| Crystal | Symmetry | experiment | Method | ΔH_f [eV/atom] |
|---|---|---|---|---|
| hexagonal Zr5Ge3 (zirconium germanide) | P63/mcm, No. 193 | - | MS2 | -0.90 |
| rock-salt yttrium mononitride | - | formation enthalpy -301 kJ/mol (298 K) | PBEsol | -1.86 |